Simulation summary

Within r2SCAN+rVV10, the tetragonal In₅AgTe₈ (101) surface (P4̄2m, #111) (terminated by 2 Te, with 2 In beneath) is found to have a filled surface states above valence top of 0.12 eV and a tensile surface stress averaged over directions of 0.2 N/m.
the double perovskite OsInSr₂O₆ (010) surface (O-terminated, with O beneath) was studied in r²SCAN, where its filled surface states above valence top equals 0.14 eV, its empty surface states below conduction bottom equals 0.62 eV and its tensile surface stress averaged over directions equals -0.3 N/m.
Within r²SCAN, the (10-11) surface of Cs3(B12H12)Cl (R-3m) (ending in half a plane of Cs2Cl over H) is found to have a filled surface states above valence top of 0.16 eV and a tensile surface stress averaged over directions of -0.2 N/m.
Within r²SCAN, the monoclinic Zr₂Sc₂O₇ (111) surface (C2/m, #12) (O-terminated, with O and Sc beneath) is found to have a filled surface states above valence top of 0.23 eV and a tensile surface stress averaged over directions of 1.4 N/m.